Simulation summary

crystal & case & method & remark & result \\
\hline
gas-phase reaction WCl6 + SiH4 → WHCl5 + SiH3Cl & - & CCSD(T)//ωB97M-V & not checked against measurements & apparent enthalpy barrier of the single step at 298 K, relative to infinitely separated reactants 89.3 kJ mol⁻¹ \\
gas-phase reaction Ti(NEt2)4 + NH3 → Ti(NH2)(NEt2)3 + HNEt2 & - & ωB97M(2)//PBE0-D3(BJ) & not checked against measurements; the barrier from the reactants' complex may be much higher & apparent enthalpy barrier of the single step at 298 K, relative to infinitely separated reactants 59.3 kJ mol⁻¹ \\
the gas-phase ligand exchange MoO2I2 + Si2H6 → MoH(O)2I + SiH3SiH2I & - & ωB97M-V//ωB97X-D3(BJ) & not checked against measurements & H(TS) − H(separated reactants) at 298 K on the singlet (S = 0) surface 109.2 kJ mol⁻¹ \\
the gas-phase protolysis AlF3 + H2O2 → Al(OOH)F2 + HF & - & PW6B95-D3(BJ)//ωB97X-D3(BJ) & the same calculation in ωB97M-V missed its lab check on activation energies; the saddle lies below the separated products & H(TS) − H(separated reactants) at 298 K on the singlet (S = 0) surface -3.8 kJ mol⁻¹ \\
gas-phase reaction Al(CH2CHCH2)(CH3)2 → AlH(CH3)2 + CH2CCH2 & - & RPBE//PBE0-D3(BJ) & the same calculation in ωB97M-V missed its lab check on main-group barriers; a bond opens before this saddle, over an unknown barrier & enthalpy of activation at 298 K for a single step 159.7 kJ mol⁻¹ \\
gas-phase formation of Ir(CH$_{3}$O)(CO)$_{3}$ and CH$_{3}$CHCH$_{2}$ from Ir(CH$_{2}$CHCH$_{2}$)(CO)$_{3}$ and CH$_{3}$OH by protonolysis & - & ωB97M-V//ωB97X-D3(BJ) & this method missed its lab check on activation energies & H(TS) − H(separated reactants) at 298 K on the singlet (S = 0) surface 83.3 kJ mol⁻¹ \\
gas-phase reaction Hf(N(CH3)2)4 + cyclo[CH2SiH2CH2SiH2] → Hf(CH2SiH2CH2SiH2N(CH3)2)(N(CH3)2)3 & second reactant: a molecular model of a carbosilane ring of two Si; surface modeled: a low-k organosilicate & r2SCAN-D4//ωB97X-D3(BJ) & not checked against measurements; another of the model's groups binds in the highest saddle, which may lie too low & H(TS) − H(separated reactants) at 298 K on the singlet (S = 0) surface 28.5 kJ mol⁻¹ \\
vapor-phase conversion of Al(C$_{2}$H$_{5}$)$_{3}$ and OH into Al(CH$_{3}$CH)(C$_{2}$H$_{5}$)$_{2}$ and H$_{2}$O by an abstraction mechanism & - & PW6B95-D3(BJ)//ωB97X-D3(BJ) & the same calculation in ωB97M-V missed its lab check on activation energies; the saddle lies below the separated products & enthalpy of activation at 298 K (doublet pathway, from separated reactants) -136.7 kJ mol⁻¹ \\
homogeneous gas reaction in which MoO$_{2}$I$_{2}$ and SiH$_{2}$Cl$_{2}$ swap ligands to yield MoH(O)$_{2}$I and SiHCl$_{2}$I & - & CCSD(T)//ωB97X-D3(BJ) & not checked against measurements; its basis overbinds saddles with such heavy atoms, so the barrier is probably too low & H(TS) − H(separated reactants) at 298 K on the singlet (S = 0) surface 109.2 kJ mol⁻¹ \\
gas-phase reaction Ti(vinyl)Cl3 → TiHCl3 + C2H2 & - & PBE0-D3(BJ)//ωB97M-V & not checked against measurements; the saddle lies below the separated products & ΔH‡ (298 K), one step 190.6 kJ mol⁻¹ \\
the gas-phase reaction InH2Cl → InH + HCl & - & CCSD(T)//PBE0-D3(BJ) & not checked against measurements & ΔH‡ (298 K), one step 180.7 kJ mol⁻¹ \\
gas-phase reaction VMe4 + H2O → VMe3(OH) + CH4 & - & ωB97M-V//PBE0-D3(BJ) & not checked against measurements; the barrier from the reactants' complex may be much higher & apparent enthalpy barrier of the single step at 298 K, relative to infinitely separated reactants 31.1 kJ mol⁻¹; Gibbs free energy of activation at 298 K and 1 bar (one step, relative to separated reactants) 78 kJ mol⁻¹; Gibbs free energy of activation at 500 K and 1 bar (one step, relative to separated reactants) 109 kJ mol⁻¹; Gibbs free energy of activation at 700 K and 1 bar (one step, relative to separated reactants) 141 kJ mol⁻¹ \\
gas-phase reaction Ru(C2H5)Cp(CO) + Si(OH)(OSiH3)3 → RuH(OSi(OSiH3)3)(C2H5)Cp(CO) & second reactant: a molecular model of a lone silanol; surface modeled: silica & r2SCAN-D4//ωB97X-D3(BJ) & not checked against measurements & H(TS) − H(separated reactants) at 298 K on the singlet (S = 0) surface 42.6 kJ mol⁻¹ \\
gas-phase reaction cyclo[CH(SiI3)CHCHCHCH] → cyclo[C(SiI2)CHCHCHCH] + HI & - & r2SCAN+rVV10//PBE0-D3(BJ) & the same calculation in ωB97M-V missed its lab check on main-group barriers; the saddle lies below the separated products & enthalpy of activation at 298 K for a single step 243.4 kJ mol⁻¹ \\
gas-phase reaction CoCl2 + H2 → CoHCl + HCl & - & PBE0-D3(BJ) & not checked against measurements; the saddle lies below the separated products; oxidative addition wasn't searched & apparent enthalpy barrier of the single step at 298 K, relative to infinitely separated reactants 123.0 kJ mol⁻¹; ΔS^‡ of the elementary step at 298 K and 1 bar, vs. separated reactants -87 J/(mol K) \\
gas-phase abstraction Ir(MeCp)(chd) + OH → Ir(cyclo[C(CH2)CHCHCHCH])(chd) + H2O & chd: 1,3-cyclohexadiene & ωB97M-V//ωB97X-D3(BJ) & this method missed its lab check on activation energies & enthalpy of activation at 298 K (doublet pathway, from separated reactants) 1.5 kJ mol⁻¹ \\